ScNi4In (F-43m); SevenNet-0 (machine-learned potential); V/N 13.7 Å³/atom
ordered ZnGa1.5Al0.5O4 (R-3m), -3% biaxial strain in the (0001) plane; DD-RSH-CAM; computed direct band gap 6.879 eV
Li2ZnScInSe4S (Cm); PET-OMat-S+D3(BJ) (machine-learned potential); transverse elastic wave velocity in the polycrystal 1.778 km s⁻¹; Debye temperature from elastic constants 206.2 K
ordered In0.8Al0.2As (I-4m2); r2SCAN+D3(BJ)-ATM; computed direct band gap 0.482 eV
MnRhBi (F-43m); HSE06; V/N 20.6 Å³/atom
ordered Sc0.25Ga0.5Al0.25N (Pmm2), +1% uniaxial strain along [100]; N12; total energy per atom referenced to zero strain 0.860 meV/atom; uniaxial stress (tension positive) 2.487 GPa
KInSTe (Cc); PBEsol; formation energy from the elements -0.78 eV per atom
monoclinic Cu2SiS3, +1.2% uniaxial strain along [001]; PBEsol (remark: doubtful); static dielectric constant ε0 11.3